RPBE on rescaled r²SCAN geometries predicts that a free-standing 0.75 nm thick (100) film of RuAl (space group Pm-3m) (5 atomic layers, both faces Al-terminated, with 5.6 O atoms/nm² adsorbed in an ordered layer on the top face, 300 K, current along [011]) (remark: not checked against measurements) has a ballistic electrical conductance per unit width with a rigid -0.2 eV shift of the Fermi level of 5.87 G₀/nm, a ballistic electrical conductance per unit width with a rigid -0.1 eV shift of the Fermi level of 5.94 G₀/nm, a ballistic electrical conductance per unit width with a rigid +0.1 eV shift of the Fermi level of 4.69 G₀/nm and a ballistic electrical conductance per unit width with a rigid +0.2 eV shift of the Fermi level of 4.03 G₀/nm.
r²SCAN with semicore states predicts that an O atom (bonded to 3 In and 1 Ga at 1.84 to 2.28 Å) in amorphous ternary oxide containing indium and gallium in a mole ratio of 3 to 1 (melt-quench model no. 3, without defects) (remark: such values missed their lab check; a learned potential made the glass) has a ¹⁷O quadrupolar coupling constant C_Q of -3.00 MHz.
PBEsol ΔSCF on r²SCAN+rVV10 geometries gives a surface Ru atom (bonded to O and 9 Ru, and to Ga of the adsorbate; 1.1 Å below the adsorbate-free surface's top heavy atom; one of 2 alike) beside reacted GaCl3 (split into ClGa (on Ru) and 2 × Cl (on Ru)) on Ru(0001)-(2×2) with 0.25 ML of O in hcp sites (coverage = 0.99/nm2) (remark: its lab check passed, but had no case like this; other products may be lower) a Ru 3d5/2 BE (vs. EF, one-point calibration to experiment) of 280.02 eV and a ruthenium 3d5/2 core-electron binding energy shift (ΔCEBE) from the same level in the substrate of 0.03 eV.
PBEsol on HSE06 geometries gives interstitial H next to interstitial H in rutile TiO2 (space group P42/mnm) (charge 0, spin 1, about C1 symmetry, nucleus: Ti with 6 O at 1.98 to 2.04 Å, with the most spin) (remark: not checked against measurements) a ⁴⁷Ti quadrupolar coupling constant of 11.7 MHz.